Calculated properties

r²SCAN gives CaMg2Si2 (I4/mmm) a unscreened plasma energy of free electrons of 3.39 eV, a least unscreened plasma energy over polarisations of 3.34 eV, a lowest plasmon of 13.68 eV, a sunlight absorbed by an opaque piece of 54 %, a daylight through a 10 nm film of 21 % and a width of hyperbolic range of 0.00 eV.